First-principles data

Formula; Space group; System; Method; Remark; Result
phenacite-type Ge3N4; -; -1.2% biaxial strain in the (0001) plane; PBE; -; volume 13 Å³ per atom
monoclinic Ag3PbP7; P21/m; -; LDA; -; computed band gap 0.1 eV
orthorhombic ordered Sn0.25Ge0.25Si0.5O2; Imm2; +2.4% biaxial strain in the (100) plane; PBEsol; -; "longest distance from Ge to its first shell of neighbours 1.967 Å; strain normal to the (100) plane -0.940 %"
CsCl-type CdLa; Pm-3m; -; PET-OMat-S (machine-learned potential); without LO-TO splitting; top optical phonon 97 cm⁻¹